Relaxed structures from a DFT study of these cases:
- a Ga vacancy with added 2 H near the interface of Al2O3 on GaN(0001)
- a Ga vacancy near the interface of Al2O3 on GaN(0001)

They can include metastable forms and reference structures, such as a clean host or a free molecule. Learned potentials proposed many of the starting structures, and made any amorphous part.

A periodic cell (Al52Ga74H6N75O79, charge +1), relaxed in r2SCAN:
286
Lattice="11.4785 0 0 -0.4415 11.47 0 -0.3313 -0.3754 23.6772" pbc="T T T"
N 7.86 5.501 0.04
N 0.794 10.091 0.033
N 8.739 2.462 0.108
N 2.525 4.012 0.075
N 10.952 4.791 0.121
N 6.962 8.555 0.147
N 6.54 0.177 0.225
N 0.335 1.693 0.184
N 4.748 6.267 0.168
N 1.683 7.066 0.247
N 3.905 9.368 0.185
N 10.044 7.835 0.289
N 9.154 10.892 0.281
Ga 5.161 1.489 0.661
Ga 2.159 2.201 0.687
Ga 7.354 3.742 0.668
Ga 4.311 4.471 0.745
Ga 2.545 10.631 0.732
Ga 8.3 0.737 0.841
Ga 10.474 3.014 0.759
Ga 1.223 5.247 0.792
Ga 9.575 6.007 0.797
Ga 6.555 6.753 0.766
Ga 3.481 7.576 0.807
Ga 0.341 8.36 0.821
Ga 5.671 9.832 0.814
Ga 10.966 11.341 0.783
Ga 8.683 9.086 0.875
N 5.191 1.448 2.657
N 2.114 2.211 2.662
N 10.504 2.978 2.717
N 7.399 3.733 2.675
N 4.308 4.494 2.712
N 1.228 5.27 2.74
N 6.532 6.789 2.731
N 3.438 7.565 2.748
N 2.543 10.628 2.704
N 10.955 11.38 2.73
N 8.289 0.698 2.772
N 9.614 6.018 2.752
N 0.355 8.335 2.76
N 8.723 9.092 2.798
N 5.654 9.86 2.754
Ga 3.437 0.948 3.319
Ga 0.358 1.702 3.342
Ga 5.644 3.22 3.325
Ga 3.876 9.357 3.35
Ga 6.511 0.188 3.358
Ga 8.73 2.487 3.364
Ga 2.549 3.983 3.352
Ga 10.944 4.754 3.382
Ga 7.843 5.502 3.356
Ga 4.764 6.276 3.35
Ga 1.673 7.051 3.384
Ga 10.059 7.808 3.38
Ga 6.959 8.57 3.397
Ga 0.795 10.116 3.383
Ga 9.179 10.884 3.381
N 6.519 0.184 5.312
N 3.429 0.954 5.283
N 0.353 1.701 5.301
N 8.745 2.47 5.325
N 5.647 3.23 5.291
N 2.539 3.993 5.318
N 10.946 4.752 5.342
N 7.851 5.519 5.312
N 4.757 6.294 5.309
N 1.665 7.052 5.335
N 10.062 7.811 5.329
N 6.964 8.587 5.343
N 3.873 9.356 5.304
N 0.785 10.113 5.334
N 9.178 10.877 5.327
Ga 5.191 1.455 5.939
Ga 7.412 3.74 5.948
Ga 4.316 4.504 5.922
Ga 6.53 6.796 5.947
Ga 3.431 7.571 5.947
Ga 2.557 10.641 5.907
Ga 11.384 -0.08 5.983
Ga 8.293 0.679 5.957
Ga 2.103 2.21 5.965
Ga 10.513 2.963 5.977
Ga 1.224 5.275 5.99
Ga 9.612 6.032 5.965
Ga 0.338 8.335 6.004
Ga 8.744 9.091 5.966
Ga 5.637 9.871 5.95
N 11.306 -0.001 7.881
N 8.287 0.663 7.911
N 5.177 1.451 7.889
N 2.099 2.211 7.932
N 10.524 2.954 7.94
N 7.42 3.733 7.899
N 4.317 4.51 7.868
N 9.601 6.01 7.918
N 6.54 6.808 7.893
N 3.428 7.572 7.898
N 0.32 8.219 7.906
N 8.759 9.081 7.92
N 5.628 9.877 7.9
N 2.612 10.664 7.856
N 1.222 5.27 7.963
H 1.662 10.386 8.109
Ga 8.746 2.441 8.544
Ga 5.641 3.232 8.505
Ga 4.771 6.297 8.493
Ga 6.978 8.609 8.518
Ga 3.874 9.344 8.543
Ga 6.51 0.192 8.556
Ga 3.43 0.957 8.593
Ga 0.368 1.65 8.647
Ga 2.581 3.985 8.552
Ga 10.914 4.756 8.589
Ga 7.84 5.523 8.564
Ga 1.681 7.088 8.599
Ga 10.08 7.797 8.595
Ga 9.214 10.858 8.584
H 0.74 9.891 9.713
N 5.63 3.248 10.426
N 4.779 6.318 10.412
N 6.985 8.661 10.447
N 6.482 0.243 10.497
N 3.394 0.916 10.536
N 8.741 2.443 10.477
N 2.603 3.966 10.508
N 7.808 5.525 10.522
N 10.062 7.74 10.549
N 3.847 9.371 10.474
N 9.214 10.876 10.528
N 0.348 1.626 10.636
N 10.877 4.738 10.557
N 1.696 7.022 10.575
N 0.789 9.981 10.73
Ga 1.226 5.205 11.017
Ga 7.391 3.711 11.053
Ga 4.38 4.554 11.076
Ga 6.508 6.864 11.081
Ga 3.488 7.582 11.099
Ga 8.768 9.102 11.104
Ga 5.632 9.918 11.066
Ga 8.274 0.662 11.179
Ga 5.149 1.518 11.171
Ga 2.123 2.208 11.22
Ga 10.473 2.924 11.151
Ga 2.558 10.61 11.231
Ga 9.524 6.008 11.286
Ga 0.315 8.175 11.316
Ga -0.541 11.281 11.337
H 8.302 0.598 12.711
O 1.099 5.027 12.844
O 6.589 7.392 12.837
O 4.792 1.932 12.938
O 7.315 3.36 12.871
O 4.778 4.777 12.913
O 3.886 7.509 12.892
O 9.081 8.963 12.929
O 5.326 10.002 12.875
O 1.832 2.451 13.051
O 10.39 3 13.081
O 9.034 6.129 13.139
O -0.261 10.725 13.122
O 2.555 10.836 13.098
O 0.222 7.84 13.196
Al 5.602 3.303 13.748
Al 8.145 7.674 13.677
Al 0.501 3.591 13.803
Al 5.298 8.389 13.816
Al 8.721 2.902 13.894
Al 4.037 6.066 13.921
Al 4.164 10.905 13.948
Al 0.843 6.367 13.966
Al 10.565 9.207 14.101
Al 1.13 11.145 14.328
Al 2.835 2.402 14.539
O 8.653 1.326 14.748
O -0.29 5.22 14.834
O 2.44 6.189 14.764
Al 9.34 5.734 14.923
O 6.965 8.628 14.857
O 5.535 0.479 15.015
O 4.12 3.595 14.992
O 4.253 9.428 14.976
O 5.087 6.862 15.063
O 9.643 7.627 15.106
O 3.046 0.741 15.216
O 0.419 0.786 15.199
O 6.654 2.979 15.223
O 8.973 4.017 15.188
O 0.707 9.623 15.238
O 9.437 10.25 15.234
Al 10.143 0.507 15.382
O 1.358 3.147 15.364
Al 7.025 1.177 15.597
O 7.53 5.948 15.652
Al 7.952 9.647 15.955
Al 6.501 7.322 16.133
Al 7.456 4.226 16.29
Al 4.501 0.848 16.505
Al 2.431 6.503 16.509
Al 0.62 1.988 16.649
Al -0.152 5.081 16.642
O 7.248 11.102 16.568
Al 4.337 3.967 16.724
Al 4.074 9.169 16.667
O 10.316 1.466 16.845
O 2.596 8.224 16.848
O 0.743 6.534 16.863
Al 0.973 9.085 16.894
O 9.732 5.831 16.964
Al 9.614 7.615 17.029
O 7.963 8.274 17.089
O 6.144 1.454 17.211
O 3.804 2.373 17.276
O 5.915 4.532 17.362
O 3.218 5.215 17.415
O 5.327 8.061 17.352
O 10.76 8.908 17.439
O 0.009 3.575 17.516
O 3.977 10.763 17.465
O 8.495 3.83 17.776
Al 9.539 2.464 18.039
Al 7.135 0.378 18.088
O 1.507 1.405 18.129
O 1.551 9.857 18.474
Al 9.054 5.368 18.702
O 8.483 1.194 18.771
Al 3.286 2.323 18.965
O 9.69 7.227 19.008
Al 5.068 7.682 19.066
Al 10.265 9.313 19.119
Al 1.528 -0.019 19.208
Al 5.885 4.642 19.191
O 5.9 10.801 19.258
O -0.635 11.029 19.309
Al 0.305 3.475 19.39
O 2.131 3.683 19.362
Al 2.921 5.327 19.375
O 4.642 6.016 19.42
O 1.663 6.647 19.448
O 3.743 8.818 19.43
O 8.676 10.13 19.36
Al 4.087 10.659 19.365
O 10.555 2.206 19.504
O 10.698 4.966 19.459
O 3.391 0.608 19.604
Al 9.857 0.508 19.683
O 4.802 3.275 19.665
O 7.525 5.214 19.705
Al 1.939 8.45 19.651
Al -0.202 6.674 19.822
O 6.496 8.098 19.939
Al 7.107 9.692 19.867
O 0.108 8.51 20.082
O 1.576 -0.278 21.139
O 6.725 2.086 21.345
O 0.529 3.623 21.315
O 3.036 5.148 21.304
O 3.975 10.627 21.329
O 9.321 0.635 21.416
Al 5.234 2.943 21.544
O 5.799 4.773 21.535
O 2.035 8.649 21.473
O 3.403 2.292 21.555
O 8.955 3.861 21.58
Al 7.596 5.134 21.643
O 10.784 6.324 21.563
O 7.235 9.762 21.638
Al 3.162 0.463 21.67
O 8.018 6.921 21.727
O 4.827 7.644 21.744
O 10.021 9.266 21.742
Al 0.471 9.593 21.759
Al 8.342 2.136 21.893
Al 2.231 3.649 21.857
Al 10.602 4.524 21.91
Al 6.628 8.07 21.883
Al 4.474 5.899 21.98
Al 3.661 9.006 22.004
Al 9.624 7.53 22.139
Al 8.759 10.481 22.138
H -0.019 1.298 22.839
H 6.244 -0.228 22.88
H 1.349 6.716 22.903
N 3.092 0.516 23.649
N 5.26 2.87 23.651

A periodic cell (Al52Ga74H6N75O79, charge +1), relaxed in r2SCAN:
286
Lattice="11.4785 0 0 -0.4415 11.47 0 -0.3313 -0.3754 23.6772" pbc="T T T"
N 7.858 5.499 0.04
N 0.791 10.089 0.032
N 8.737 2.46 0.108
N 2.525 4.009 0.072
N 10.95 4.788 0.117
N 6.537 0.174 0.228
N 0.334 1.69 0.181
N 4.747 6.266 0.167
N 1.682 7.063 0.246
N 6.96 8.555 0.15
N 3.903 9.367 0.185
N 10.041 7.834 0.292
N 9.151 10.891 0.282
Ga 5.158 1.486 0.663
Ga 2.157 2.198 0.685
Ga 7.351 3.739 0.667
Ga 4.309 4.469 0.743
Ga 2.543 10.63 0.73
Ga 8.297 0.735 0.843
Ga 10.472 3.011 0.757
Ga 1.221 5.242 0.788
Ga 9.573 6.003 0.794
Ga 6.553 6.751 0.767
Ga 3.48 7.574 0.806
Ga 0.34 8.358 0.822
Ga 5.667 9.83 0.818
Ga 10.965 11.34 0.782
Ga 8.68 9.085 0.876
N 5.187 1.443 2.66
N 2.113 2.206 2.658
N 10.501 2.974 2.714
N 7.396 3.729 2.674
N 4.307 4.491 2.711
N 1.226 5.262 2.734
N 9.611 6.012 2.748
N 6.53 6.788 2.732
N 3.437 7.562 2.747
N 2.54 10.625 2.699
N 10.954 11.378 2.729
N 8.286 0.694 2.774
N 0.352 8.33 2.763
N 8.718 9.091 2.801
N 5.647 9.857 2.759
Ga 3.431 0.942 3.325
Ga 0.358 1.702 3.341
Ga 5.64 3.216 3.326
Ga 2.549 3.977 3.35
Ga 4.762 6.273 3.35
Ga 6.507 0.186 3.362
Ga 8.729 2.485 3.363
Ga 10.943 4.749 3.377
Ga 7.84 5.498 3.353
Ga 1.675 7.039 3.374
Ga 10.052 7.8 3.37
Ga 6.953 8.569 3.398
Ga 3.866 9.358 3.356
Ga 0.796 10.115 3.381
Ga 9.18 10.883 3.381
N 6.517 0.18 5.317
N 3.423 0.944 5.283
N 0.354 1.702 5.297
N 8.743 2.467 5.325
N 5.644 3.224 5.291
N 2.541 3.988 5.314
N 10.942 4.749 5.337
N 7.846 5.515 5.31
N 4.757 6.293 5.308
N 1.665 7.037 5.326
N 10.051 7.803 5.324
N 6.96 8.588 5.347
N 3.861 9.353 5.309
N 0.781 10.106 5.332
N 9.182 10.877 5.33
Ga 5.181 1.448 5.943
Ga 7.407 3.734 5.947
Ga 4.315 4.501 5.921
Ga 6.527 6.793 5.946
Ga 3.428 7.567 5.946
Ga 0.338 8.312 5.928
Ga -0.085 -0.074 5.983
Ga 8.291 0.679 5.957
Ga 2.106 2.205 5.965
Ga 10.513 2.959 5.975
Ga 1.224 5.259 5.982
Ga 9.607 6.02 5.959
Ga 8.741 9.093 5.965
Ga 5.622 9.87 5.957
Ga 2.539 10.64 5.971
N 11.321 0.004 7.882
N 8.294 0.662 7.912
N 5.187 1.458 7.891
N 2.105 2.21 7.931
N 10.525 2.958 7.938
N 7.423 3.734 7.897
N 4.318 4.513 7.867
N 9.609 6.019 7.913
N 6.544 6.809 7.892
N 3.425 7.57 7.898
N 0.323 8.241 7.887
N 8.758 9.086 7.919
N 5.619 9.874 7.905
N 2.638 10.67 7.866
N 1.22 5.265 7.957
H 0.551 9.209 8.124
Ga 8.749 2.443 8.543
Ga 5.64 3.238 8.505
Ga 2.579 3.981 8.546
Ga 4.773 6.298 8.492
Ga 6.974 8.606 8.521
Ga 6.506 0.192 8.557
Ga 3.413 0.922 8.588
Ga 0.373 1.655 8.64
Ga 10.913 4.75 8.586
Ga 7.847 5.521 8.561
Ga 1.696 7.045 8.587
Ga 10.043 7.781 8.6
Ga 3.828 9.355 8.555
Ga 9.223 10.861 8.59
H 0.854 10.018 9.723
N 5.637 3.257 10.426
N 4.784 6.322 10.412
N 6.995 8.663 10.447
N 6.49 0.245 10.497
N 3.403 0.927 10.543
N 8.746 2.449 10.476
N 2.606 3.975 10.506
N 7.818 5.532 10.518
N 10.073 7.75 10.543
N 3.854 9.373 10.488
N 9.226 10.883 10.53
N 0.354 1.636 10.634
N 10.879 4.745 10.555
N 1.698 7.029 10.561
N 0.814 10.009 10.742
Ga 1.229 5.21 11.013
Ga 10.477 2.93 11.149
Ga 7.397 3.717 11.053
Ga 4.383 4.557 11.074
Ga 6.514 6.866 11.08
Ga 3.493 7.585 11.1
Ga 8.775 9.111 11.107
Ga 5.639 9.92 11.065
Ga 8.28 0.669 11.178
Ga 5.156 1.526 11.168
Ga 2.131 2.216 11.221
Ga -0.087 -0.172 11.342
Ga 9.533 6.013 11.287
Ga 0.331 8.196 11.302
Ga 2.582 10.629 11.252
H 8.313 0.604 12.711
O 1.101 5.038 12.841
O 6.597 7.391 12.836
O 4.808 1.937 12.936
O 7.322 3.371 12.872
O 4.781 4.781 12.911
O 3.889 7.506 12.894
O 9.087 8.967 12.928
O 5.343 9.996 12.877
O 1.837 2.462 13.054
O 10.393 3.007 13.08
O 9.042 6.134 13.136
O -0.252 10.731 13.123
O 2.571 10.845 13.119
O 0.231 7.853 13.184
Al 5.606 3.31 13.746
Al 8.153 7.678 13.677
Al 0.502 3.6 13.801
Al 5.306 8.381 13.816
Al 8.725 2.906 13.893
Al 4.036 6.062 13.924
Al 4.186 10.893 13.948
Al 0.844 6.378 13.96
Al 10.572 9.216 14.099
Al 1.138 11.157 14.337
Al 2.83 2.416 14.549
O 8.65 1.331 14.75
O -0.288 5.229 14.83
O 2.438 6.195 14.764
Al 9.343 5.737 14.923
O 6.971 8.626 14.857
O 5.529 0.483 15.017
O 4.118 3.608 14.993
O 4.266 9.422 14.978
O 5.092 6.858 15.062
O 9.649 7.63 15.105
O 0.415 0.795 15.197
O 3.032 0.761 15.237
O 6.653 2.984 15.224
O 8.977 4.019 15.189
O 0.71 9.631 15.241
O 9.439 10.253 15.232
Al 10.141 0.512 15.383
O 1.351 3.16 15.367
Al 7.022 1.181 15.597
O 7.535 5.949 15.65
Al 7.955 9.649 15.955
Al 6.505 7.322 16.134
Al 7.459 4.229 16.29
Al 4.494 0.853 16.507
Al 2.429 6.506 16.51
Al -0.15 5.079 16.638
O 7.247 11.103 16.566
Al 0.618 1.991 16.651
Al 4.339 3.974 16.726
Al 4.077 9.169 16.669
O 10.314 1.465 16.849
O 2.595 8.228 16.848
O 0.743 6.531 16.87
Al 0.975 9.092 16.896
O 9.735 5.831 16.964
Al 9.619 7.616 17.029
O 7.967 8.275 17.089
O 6.142 1.455 17.211
O 3.806 2.381 17.28
O 5.918 4.538 17.363
O 3.22 5.221 17.417
O 5.329 8.06 17.353
O 10.763 8.91 17.439
O 0.005 3.575 17.519
O 3.976 10.764 17.464
O 8.495 3.831 17.777
Al 9.537 2.465 18.041
Al 7.133 0.378 18.087
O 1.505 1.408 18.131
O 1.552 9.86 18.477
Al 9.055 5.369 18.702
O 8.48 1.194 18.772
Al 3.288 2.327 18.968
O 9.692 7.228 19.007
Al 5.069 7.682 19.067
Al 10.265 9.314 19.12
Al 1.527 -0.016 19.209
Al 5.886 4.644 19.193
O 5.899 10.8 19.257
O -0.636 11.03 19.309
Al 0.305 3.474 19.39
O 2.131 3.685 19.362
Al 2.921 5.329 19.376
O 4.642 6.016 19.424
O 3.743 8.818 19.429
O 8.675 10.13 19.361
Al 4.086 10.659 19.364
O 10.552 2.207 19.506
O 10.697 4.965 19.464
O 1.663 6.649 19.451
O 3.391 0.61 19.603
Al 9.856 0.508 19.684
O 4.804 3.276 19.666
O 7.526 5.215 19.706
Al 1.938 8.452 19.651
Al -0.202 6.674 19.823
O 6.496 8.098 19.94
Al 7.106 9.693 19.868
O 0.108 8.512 20.083
O 1.576 -0.277 21.139
O 6.724 2.083 21.345
O 0.529 3.622 21.314
O 3.035 5.148 21.304
O 3.975 10.626 21.327
O 9.32 0.634 21.417
Al 5.234 2.942 21.544
O 5.799 4.772 21.535
O 2.035 8.65 21.473
O 3.403 2.292 21.552
O 8.953 3.86 21.58
Al 7.595 5.133 21.644
O 10.784 6.326 21.565
O 7.232 9.762 21.64
Al 3.162 0.462 21.669
O 8.016 6.921 21.729
O 4.826 7.645 21.745
O 10.019 9.266 21.743
Al 0.47 9.593 21.759
Al 8.341 2.135 21.893
Al 2.231 3.648 21.856
Al 10.6 4.523 21.906
Al 6.627 8.071 21.884
Al 4.474 5.899 21.979
Al 3.661 9.006 22.004
Al 9.623 7.529 22.141
Al 8.757 10.48 22.139
H -0.02 1.295 22.837
H 6.242 -0.231 22.884
H 1.347 6.715 22.903
N 3.091 0.514 23.647
N 5.258 2.867 23.651

A periodic cell (Al52Ga74H6N75O79, net moment 1 μB), relaxed in r2SCAN:
286
Lattice="11.4785 0 0 -0.4415 11.47 0 -0.3313 -0.3754 23.6772" pbc="T T T"
N 7.862 5.503 0.036
N 0.793 10.093 0.031
N 8.739 2.463 0.106
N 2.525 4.013 0.078
N 10.953 4.792 0.122
N 6.963 8.557 0.146
N 6.539 0.177 0.223
N 0.335 1.694 0.185
N 4.749 6.268 0.165
N 1.684 7.066 0.245
N 3.906 9.369 0.186
N 10.046 7.837 0.286
N 9.154 10.893 0.282
Ga 5.161 1.489 0.667
Ga 2.158 2.201 0.695
Ga 7.355 3.744 0.673
Ga 2.545 10.631 0.738
Ga 8.298 0.738 0.845
Ga 10.473 3.016 0.765
Ga 4.312 4.473 0.751
Ga 1.223 5.249 0.802
Ga 9.576 6.01 0.804
Ga 6.556 6.754 0.771
Ga 3.481 7.575 0.813
Ga 0.343 8.361 0.828
Ga 5.671 9.833 0.821
Ga 10.966 11.343 0.791
Ga 8.684 9.085 0.882
N 5.188 1.45 2.656
N 2.112 2.213 2.662
N 10.5 2.983 2.715
N 7.397 3.737 2.672
N 4.308 4.495 2.712
N 1.227 5.272 2.742
N 6.531 6.792 2.73
N 3.437 7.565 2.747
N 2.542 10.629 2.702
N 10.953 11.383 2.734
N 8.285 0.701 2.771
N 9.614 6.024 2.752
N 0.356 8.337 2.76
N 8.724 9.094 2.801
N 5.653 9.861 2.755
Ga 3.433 0.948 3.325
Ga 0.354 1.711 3.344
Ga 5.642 3.222 3.331
Ga 6.506 0.191 3.363
Ga 8.727 2.492 3.367
Ga 2.548 3.986 3.36
Ga 10.943 4.76 3.39
Ga 7.844 5.506 3.362
Ga 4.763 6.279 3.357
Ga 1.672 7.053 3.399
Ga 10.064 7.811 3.396
Ga 6.959 8.572 3.404
Ga 3.873 9.357 3.356
Ga 0.795 10.115 3.391
Ga 9.173 10.888 3.383
N 6.514 0.183 5.314
N 3.425 0.95 5.282
N 0.348 1.711 5.3
N 8.742 2.474 5.324
N 5.646 3.227 5.292
N 2.539 3.991 5.319
N 10.945 4.758 5.343
N 7.854 5.521 5.313
N 4.761 6.292 5.31
N 1.665 7.053 5.338
N 10.07 7.819 5.338
N 6.968 8.589 5.346
N 3.872 9.352 5.304
N 0.781 10.116 5.336
N 9.174 10.884 5.328
Ga 11.381 -0.069 5.929
Ga 5.184 1.451 5.942
Ga 4.316 4.502 5.924
Ga 6.532 6.795 5.95
Ga 2.542 10.631 5.917
Ga 8.285 0.685 5.955
Ga 2.105 2.208 5.965
Ga 10.51 2.974 5.977
Ga 7.41 3.743 5.951
Ga 1.227 5.276 5.996
Ga 9.617 6.039 5.975
Ga 3.429 7.567 5.95
Ga 0.351 8.336 6.049
Ga 8.751 9.091 5.971
Ga 5.633 9.867 5.955
N 2.751 10.695 7.829
N 11.342 -0.03 7.884
N 8.289 0.668 7.911
N 5.18 1.454 7.894
N 2.098 2.203 7.933
N 10.522 2.95 7.942
N 7.419 3.737 7.901
N 4.317 4.506 7.87
N 9.606 6.025 7.924
N 6.541 6.806 7.895
N 3.429 7.56 7.901
N 0.353 8.311 7.947
N 8.767 9.086 7.922
N 5.639 9.872 7.906
N 1.225 5.258 7.967
H 0.075 10.693 8.134
Ga 6.509 0.197 8.55
Ga 8.74 2.45 8.539
Ga 5.642 3.24 8.504
Ga 2.572 3.988 8.543
Ga 4.768 6.293 8.489
Ga 6.989 8.602 8.513
Ga 3.424 0.969 8.604
Ga 0.36 1.687 8.635
Ga 10.909 4.758 8.574
Ga 7.851 5.529 8.557
Ga 1.648 7.098 8.572
Ga 10.12 7.811 8.582
Ga 3.875 9.321 8.55
Ga 9.17 10.865 8.573
H 0.846 9.821 9.712
N 5.634 3.247 10.43
N 4.784 6.313 10.414
N 6.996 8.657 10.447
N 6.49 0.24 10.499
N 3.4 0.918 10.549
N 8.742 2.442 10.479
N 2.605 3.961 10.509
N 7.813 5.523 10.522
N 3.858 9.362 10.485
N 9.225 10.876 10.517
N 0.352 1.623 10.629
N 10.878 4.733 10.556
N 1.7 7.015 10.575
N 10.073 7.739 10.552
N 0.817 9.975 10.726
Ga 7.395 3.711 11.05
Ga 1.229 5.203 11.003
Ga 10.476 2.922 11.141
Ga 4.38 4.55 11.07
Ga 6.514 6.861 11.071
Ga 3.487 7.571 11.093
Ga 8.783 9.096 11.091
Ga 5.644 9.912 11.058
Ga 8.283 0.66 11.174
Ga 5.158 1.516 11.17
Ga 2.127 2.207 11.219
Ga 2.576 10.607 11.234
Ga 9.532 6.008 11.272
Ga 0.329 8.171 11.308
Ga -0.522 11.27 11.311
H 8.321 0.593 12.707
O 1.1 5.022 12.84
O 6.59 7.384 12.835
O 4.807 1.925 12.942
O 7.319 3.364 12.875
O 4.774 4.772 12.915
O 3.885 7.502 12.894
O 9.082 8.967 12.926
O 5.342 9.991 12.874
O 1.834 2.447 13.057
O 10.393 2.995 13.081
O 9.035 6.13 13.137
O -0.25 10.72 13.107
O 2.569 10.843 13.108
O 0.225 7.844 13.202
Al 5.604 3.304 13.743
Al 8.148 7.674 13.663
Al 0.501 3.587 13.795
Al 5.301 8.376 13.807
Al 8.726 2.901 13.886
Al 4.032 6.059 13.921
Al 4.183 10.89 13.939
Al 0.842 6.362 13.954
Al 10.57 9.208 14.085
Al 1.134 11.155 14.316
Al 2.83 2.411 14.548
O 8.647 1.329 14.751
O -0.295 5.224 14.831
O 2.433 6.189 14.767
Al 9.337 5.734 14.916
O 6.968 8.62 14.855
O 5.527 0.472 15.019
O 4.116 3.599 14.997
O 4.259 9.417 14.974
O 5.087 6.852 15.063
O 9.646 7.625 15.107
O 0.409 0.797 15.175
O 3.028 0.758 15.238
O 6.646 2.979 15.229
O 8.974 4.013 15.187
O 0.713 9.642 15.241
O 9.44 10.246 15.226
Al 10.138 0.504 15.371
O 1.348 3.156 15.37
Al 7.018 1.176 15.595
O 7.529 5.94 15.656
Al 7.955 9.641 15.949
Al 6.502 7.317 16.128
Al 7.459 4.221 16.293
Al 4.491 0.845 16.506
Al 2.421 6.493 16.513
Al 0.616 1.973 16.641
Al -0.163 5.059 16.635
O 7.248 11.096 16.562
Al 4.345 3.967 16.728
Al 4.07 9.16 16.663
O 10.316 1.435 16.849
O 2.583 8.221 16.845
O 0.746 6.488 16.9
Al 0.978 9.114 16.895
O 9.729 5.826 16.964
Al 9.62 7.612 17.023
O 7.968 8.272 17.087
O 6.141 1.445 17.211
O 3.809 2.375 17.285
O 5.326 8.056 17.349
O 5.921 4.528 17.371
O 3.231 5.218 17.418
O 10.77 8.903 17.438
O -0.027 3.549 17.514
O 3.972 10.755 17.46
O 8.499 3.822 17.777
Al 9.559 2.464 18.032
Al 7.142 0.374 18.083
O 1.501 1.394 18.119
O 1.556 9.863 18.478
Al 9.057 5.364 18.698
O 8.487 1.195 18.765
Al 3.299 2.328 18.976
O 9.695 7.229 19.005
Al 5.069 7.681 19.065
Al 10.264 9.304 19.12
Al 1.525 -0.016 19.211
Al 5.89 4.644 19.201
O 2.128 3.682 19.347
O 8.674 10.126 19.349
O 5.9 10.799 19.253
O -0.636 11.021 19.313
Al 0.305 3.472 19.392
O 10.704 4.965 19.449
Al 2.925 5.324 19.375
O 4.646 6.016 19.423
O 3.744 8.816 19.423
Al 4.085 10.658 19.36
O 10.56 2.199 19.511
O 1.672 6.647 19.459
O 3.392 0.61 19.6
Al 9.856 0.503 19.68
O 4.804 3.278 19.671
O 7.533 5.214 19.706
Al 1.941 8.45 19.652
Al -0.196 6.67 19.816
O 6.497 8.097 19.936
Al 7.107 9.691 19.865
O 0.113 8.507 20.079
O 1.577 -0.274 21.137
O 6.728 2.09 21.34
O 0.533 3.628 21.312
O 3.042 5.14 21.301
O 3.974 10.626 21.324
O 9.317 0.631 21.413
O 3.399 2.292 21.548
O 5.804 4.777 21.529
O 2.037 8.656 21.471
Al 5.237 2.945 21.556
O 8.96 3.861 21.578
O 10.783 6.322 21.557
O 7.236 9.762 21.635
Al 3.162 0.463 21.676
Al 7.601 5.136 21.651
O 8.02 6.924 21.723
O 4.827 7.646 21.741
O 10.021 9.267 21.734
Al 0.472 9.596 21.763
Al 8.344 2.137 21.895
Al 2.231 3.649 21.869
Al 10.605 4.524 21.919
Al 6.629 8.072 21.887
Al 4.476 5.9 21.981
Al 3.663 9.008 22.011
Al 9.627 7.529 22.139
Al 8.759 10.481 22.142
H -0.02 1.298 22.84
H 6.243 -0.227 22.879
H 1.349 6.715 22.902
N 3.092 0.517 23.647
N 5.259 2.871 23.645
